Simulation summary

compound	case	theory	remark	result
gaseous NH2	name: amino radical	G0W0@ωB97X-D3(BJ)//ωB97X-D3(BJ)	not checked against measurements	vertical ionization energy from occupied level 7 (counted from the HOMO, degenerate levels as one) 28.1 eV
free-standing SLG	one impact of a neutral 50 eV Ar atom, incident axis tilted 55° from the surface normal, two top-layer C atoms 1.92 and 1.27 Å off axis, slab T = 0 K, at the time step of largest force on the projectile	RPBE on r2SCAN geometries	not checked against measurements; one trajectory, not a mean	potential energy change ΔE_pot from the resting slab and far-off projectile 11.16 eV
gas-phase abstraction reaction of HfCl4 with GeH3 to give HfCl3 and GeH3Cl	-	PBE0-D3(BJ)//ωB97X-D3(BJ)	the same calculation in ωB97M-V missed its lab check on transition metals' reaction enthalpies; strong spin-orbit coupling is left out	enthalpy of reaction at 298 K 89.3 kJ/mol
fivefold site of ScF3(100)	reaction Sc(C2H5)* + F* + Zn(C2H5)2(g) → Sc(C2H5)2* + ZnF(C2H5)(g) at a top Sc atom (originally bonded to 5 F), A = 1.62 nm² per surface cell	ωB97M-V//r2SCAN+rVV10	not checked against measurements; includes a rearrangement of the surface	reaction energy of the ligand uptake step 1.24 eV